HSE run on alpha-Al2O3, Zr-Si pair (ZrAl–SiAl), charge -1, spin 1/2, about C1 symmetry, nucleus: Zr with 6 O at 2.10 to 2.23 Å, part of the defect and with the most spin (remark: this charge is never the stable one) finished: ∫(ρ↑ − ρ↓) dV over the atom's Voronoi cell = 0.633 electrons, l = 0 projected spin population in the atom's PAW sphere = 0.051 electrons, Np↑ − Np↓ in the atom's PAW sphere = -0.001 electrons, Nd↑ − Nd↓ in the atom's PAW sphere = 0.484 electrons
HSE run on zinc-blende SiGe (F-43m), Hg on Si's site, an ordered alloy, charge 0, spin 1, about C3v symmetry, nucleus: Si with 4 Ge at 2.37 to 2.40 Å, 4.78 Å from the atom with the most spin, mean of 3 alike (remark: the ground state is unsure) finished: ∫(ρ↑ − ρ↓) dV over the atom's Voronoi cell = 0.015 electrons, l = 0 projected spin population in the atom's PAW sphere = 0.001 electrons, Np↑ − Np↓ in the atom's PAW sphere = 0.008 electrons
r2SCAN on HSE06 geometries run on 4H-SiC (P63mc), Pt interstitial (Pt(i)), 4H polytype, charge -1, spin 1/2, about C1 symmetry, nucleus: C with 3 Si at 1.79 to 1.91 Å and 1 Pt at 2.02 Å, 2.39 Å from the atom with the most spin finished: ∫(ρ↑ − ρ↓) dV over the atom's Voronoi cell = 0.086 electrons
r2SCAN on HSE06 geometries run on rutile SnO2 (P42/mnm), substitutional Ca on the Sn site (CaSn), charge -1, spin 1/2, about Cs symmetry, nucleus: Sn with 6 O at 1.96 to 2.14 Å, 2.14 Å from the atom with the most spin finished: ∫(ρ↑ − ρ↓) dV over the atom's Voronoi cell = -0.007 electrons
r2SCAN on HSE06 geometries run on bixbyite In2O3 (Ia-3), substitutional P on the O site (PO), charge +2, spin 1/2, about C1 symmetry, nucleus: P with 1 O at 1.61 Å and 3 In at 2.36 to 2.74 Å, part of the defect and with the most spin (remark: this charge is never the stable one) finished: ∫(ρ↑ − ρ↓) dV over the atom's Voronoi cell = 0.577 electrons
r2SCAN on HSE06 geometries run on cubic GaP, substitutional Pt on the Ga site (PtGa), charge -2, spin 1/2, about Cs symmetry, nucleus: P with 4 Ga at 2.35 to 2.38 Å, 5.87 Å from the atom with the most spin, mean of 4 alike finished: ∫(ρ↑ − ρ↓) dV over the atom's Voronoi cell = 0.024 electrons
DD-PBE0 on HSE06 geometries run on zircon-type ZrSiO4, P-F pair (PSi–FO), charge -1, spin 1/2, about C1 symmetry, nucleus: Zr with 7 O at 2.14 to 2.33 Å and 1 F at 2.18 Å, with the most spin (remark: this charge is never the stable one) finished: ∫(ρ↑ − ρ↓) dV over the atom's Voronoi cell = 0.387 electrons
DD-PBE0 on HSE06 geometries run on ferroelectric orthorhombic HfO2, La-F pair (LaHf–FO), charge +1, spin 1/2, on the O site with 3 Hf at a mean 2.10 Å, about C1 symmetry, nucleus: Hf with 7 O at 2.01 to 2.33 Å, 2.09 Å from the atom with the most spin (remark: a lower, rearranged state exists; the electron may be partly the host's own) finished: ∫(ρ↑ − ρ↓) dV over the atom's Voronoi cell = -0.011 electrons
DD-PBE0 on HSE06 geometries run on hexagonal La2O3 (P-3m1), N-F pair (NO–FO), charge -1, spin 1/2, on the O site with 6 La at a mean 2.73 Å and the O site with 4 La at a mean 2.39 Å, about Cs symmetry, nucleus: La with 1 N at 2.30 Å and 6 O at 2.38 to 2.83 Å, 6.69 Å from the atom with the most spin (remark: this charge is never the stable one; the defect's images may have set the spin's place) finished: ∫(ρ↑ − ρ↓) dV over the atom's Voronoi cell = 0.011 electrons
r2SCAN on HSE06 geometries run on wurtzite GaN (P63mc), Cd on Ga's site next to Sn on Ga's site, charge +1, spin 1/2, about Cs symmetry, nucleus: Cd with 4 N at 2.13 to 2.25 Å, part of the defect, 2.25 Å from the atom with the most spin finished: ∫(ρ↑ − ρ↓) dV over the atom's Voronoi cell = 0.036 electrons
HSE run on anatase (TiO2), substitutional Ni on the Ti site (NiTi), charge +1, spin 1/2, about Cs symmetry, nucleus: Ti with 6 O at 1.93 to 1.98 Å, 5.55 Å from the atom with the most spin (remark: a lower, rearranged state exists) finished: ∫(ρ↑ − ρ↓) dV over the atom's Voronoi cell = -0.002 electrons, Nd↑ − Nd↓ in the atom's PAW sphere = -0.002 electrons
PBEsol on HSE06 geometries run on ZB InP, In-on-P antisite (InP), charge +3, spin 1/2, about Cs symmetry, nucleus: In with 4 P at 2.54 to 2.61 Å, 5.8 Å from the atom with the most spin, mean of 2 alike (remark: this charge is never the stable one) finished: ∫(ρ↑ − ρ↓) dV over the atom's Voronoi cell = 0.018 electrons
HSE run on cubic GaAs, vacancy-B pair (VGa–BGa), charge 0, spin 3/2, about Cs symmetry, nucleus: As with 4 Ga at 2.45 to 2.47 Å, 8.35 Å from the atom with the most spin (remark: the ground state is unsure) finished: ∫(ρ↑ − ρ↓) dV over the atom's Voronoi cell = 0.040 electrons, l = 0 projected spin population in the atom's PAW sphere = 0.002 electrons, Np↑ − Np↓ in the atom's PAW sphere = 0.022 electrons
DD-PBE0 on HSE06 geometries run on HfSiO4 (I41/amd), Fe on Hf's site, charge +1, spin 7/2, about C1 symmetry, nucleus: Si with 4 O at 1.60 to 1.66 Å, 3.32 Å from the atom with the most spin finished: ∫(ρ↑ − ρ↓) dV over the atom's Voronoi cell = -0.012 electrons
DD-PBE0 on HSE06 geometries run on diamond-cubic Ge, F-vacancy pair (F(i)–V(Ge)), at the measured lattice, charge 0, spin 1/2, about Cs symmetry, nucleus: Ge with 4 Ge at 2.45 Å, 4.0 Å from the atom with the most spin (remark: sensitive to the k-mesh) finished: ∫(ρ↑ − ρ↓) dV over the atom's Voronoi cell = 0.043 electrons
r2SCAN on HSE06 geometries run on ordered Hf0.5Zr0.5O2 (Pc), H-La pair (H(i)–La(Zr)), polar orthorhombic phase, Hf and Zr in alternate (001) planes, charge -1, spin 1/2, about C1 symmetry, nucleus: Zr with 7 O at 2.12 to 2.38 Å and 1 H at 2.43 Å, with the most spin (remark: this charge is never the stable one) finished: ∫(ρ↑ − ρ↓) dV over the atom's Voronoi cell = 0.398 electrons
DD-PBE0 on HSE06 geometries run on diamond cubic Si (Fd-3m), Na-Au pair (Na(i)–Au(Si)), charge +1, spin 1/2, about Cs symmetry, nucleus: Si with 4 Si at 2.35 to 2.47 Å and 1 Na at 2.77 Å, 4.46 Å from the atom with the most spin, mean of 2 alike (remark: the ground state is unsure) finished: ∫(ρ↑ − ρ↓) dV over the atom's Voronoi cell = 0.016 electrons
DD-PBE0 on HSE06 geometries run on cubic Y2O3 (Ia-3), Si on Y's site next to Si on Y's site, charge +1, spin 1/2, on the Y site with 6 O at a mean 2.28 Å and the Y site with 6 O at a mean 2.28 Å, about C1 symmetry, nucleus: Y with 6 O at 2.17 to 2.56 Å, with the most spin (remark: this charge is never the stable one) finished: ∫(ρ↑ − ρ↓) dV over the atom's Voronoi cell = 0.279 electrons
PBEsol on HSE06 geometries run on sinoite (Si2N2O), P-Al pair (PSi–AlSi), charge +1, spin 1/2, about C1 symmetry, nucleus: Si with 1 O at 1.62 Å and 3 N at 1.70 to 1.76 Å, 1.76 Å from the atom with the most spin finished: ∫(ρ↑ − ρ↓) dV over the atom's Voronoi cell = 0.001 electrons
r2SCAN on HSE06 geometries run on diamond (C), Be-B pair (BeC–BC), charge 0, spin 1/2, about Cs symmetry, nucleus: C with 3 C at 1.50 to 1.52 Å and 1 Be at 1.68 Å, with the most spin (remark: probably depends on the cell's size) finished: ∫(ρ↑ − ρ↓) dV over the atom's Voronoi cell = 0.181 electrons
HSE run on monoclinic ZrO2 (P21/c), substitutional Os on the Zr site (OsZr), charge 0, spin 1, about C1 symmetry, nucleus: Zr with 7 O at 2.04 to 2.31 Å, 3.41 Å from the atom with the most spin finished: ∫(ρ↑ − ρ↓) dV over the atom's Voronoi cell = 0.003 electrons, l = 0 projected spin population in the atom's PAW sphere = 0.002 electrons, Nd↑ − Nd↓ in the atom's PAW sphere = 0.002 electrons
PBEsol on HSE06 geometries run on low quartz (SiO2), Cu-C pair (Cu(i)–C(O)), charge +2, spin 1/2, about C1 symmetry, nucleus: Cu with 2 O at 1.86 to 1.89 Å and 1 C at 2.11 Å, part of the defect, 2.11 Å from the atom with the most spin (remark: may be spin-contaminated) finished: ∫(ρ↑ − ρ↓) dV over the atom's Voronoi cell = -0.013 electrons
r2SCAN on HSE06 geometries run on wurtzite AlN (P63mc), Ga on Al's site next to a vacancy of N, charge 0, spin 1/2, about C1 symmetry, nucleus: Ga with 3 N at 1.97 to 2.00 Å, part of the defect and with the most spin finished: ∫(ρ↑ − ρ↓) dV over the atom's Voronoi cell = 0.267 electrons
r2SCAN on HSE06 geometries run on beta-Si3N4 (P63/m), Rh interstitial (Rh(i)), charge 0, spin 1/2, about C1 symmetry, nucleus: Rh with 4 N at 2.38 to 2.58 Å and 2 Si at 2.52 to 2.72 Å, part of the defect and with the most spin finished: ∫(ρ↑ − ρ↓) dV over the atom's Voronoi cell = 0.866 electrons
r2SCAN on HSE06 geometries run on B1 MgO, H-N pair (H(i)–N(O)), charge -1, spin 1/2, about Cs symmetry, nucleus: O with 1 H at 1.91 Å and 6 Mg at 2.02 to 2.26 Å, 1.91 Å from the atom with the most spin, mean of 2 alike (remark: this charge is never the stable one) finished: ∫(ρ↑ − ρ↓) dV over the atom's Voronoi cell = 0.126 electrons